Simulation summary

We ran ωB97M-V//ωB97X-D3(BJ) on the gas-phase dissociation GeMeCl2⁻ → GeCl2 + CH3⁻ (remark: not checked against measurements) and found that its 0 K dissociation energy is 4.08 eV. We ran ωB97M-V//ωB97X-D3(BJ) on the gas-phase dissociation AlH(nPr)⁻ → AlH⁻ + nPr (remark: not checked against measurements) and found that its 0 K dissociation energy is 2.62 eV.